Computed values

Task: estimate the HISS result for BeCu2SiS4 (No. 39) (remark: doubtful: it includes the strain energy of another functional's geometry).
Answer: total energy with respect to the I-42m-ordered phase -22.25 meV atom⁻¹

Q: What does PBEsol give for copper cadmium germanium sulfide (No. 5)?
A: The total energy with respect to the I-42m-ordered phase is 13.94 meV atom⁻¹.

Q: What does SOGGA give for ZnIn2SnSb4 (No. 25)?
A: The total energy with respect to the I-42m-ordered phase is 16.06 meV atom⁻¹.

Task: estimate the r2SCAN result for MgHg3Se4 (No. 38).
Answer: total energy with respect to the I-42m-ordered phase -0.161 meV atom⁻¹

Task: estimate the BEEF-vdW result for AgNaIn2Te4 (No. 38).
Answer: total energy with respect to the I-42m-ordered phase 3.677 meV atom⁻¹

Task: estimate the r2SCAN result for MgHgZn2Te4 (C2).
Answer: total energy with respect to the I-42m-ordered phase -6.625 meV atom⁻¹

Q: What does HSE06 give for LiZn2ScO4 (No. 82)?
A: The total energy with respect to the I-42m-ordered phase is -0.436 meV atom⁻¹.

Task: estimate the r2SCAN result for Hg4SSeTe2 (No. 1).
Answer: total energy with respect to the I-42m-ordered phase -3.708 meV atom⁻¹

Task: estimate the r2SCAN result for AgCd2AlS4 (No. 39).
Answer: total energy with respect to the I-42m-ordered phase 41.90 meV atom⁻¹

Q: What does BEEF-vdW give for copper cadmium germanium selenide (No. 39) (remark: doubtful: it includes the strain energy of another functional's geometry)?
A: The total energy with respect to the I-42m-ordered phase is 15.26 meV atom⁻¹.

Q: What does PET-OMAD-S (machine-learned potential) give for LiNaAl2Se4 (Pmm2)?
A: The total energy with respect to the I-42m-ordered phase is -1.420 meV atom⁻¹.